First-principles data

| compound | space group | functional | net spin moment [μB per atom] |
|---|---|---|---|
| BiTa3Nb15Sb10Te31 | P3m1 | r²SCAN+rVV10 | 0.00 |
| Ga(OH)2Cl | C2/c | r²SCAN | 0.00 |
| Be4Sb2Te3 | P-4m2 | r²SCAN | 0.00 |
| CaInGaO4 | P4122 | r²SCAN | 0.00 |
| Ba2Sr2Be2(CN2)3N2 | P4/mbm | r²SCAN | 0.00 |
| Cs2LiSiSe | P-42m | r²SCAN+rVV10 | 0.00 |
| La2Pd2O5 | P42/m | HSE06 | 0.00 |
| LaY5HgN6 | P4/nmm | r²SCAN | 0.00 |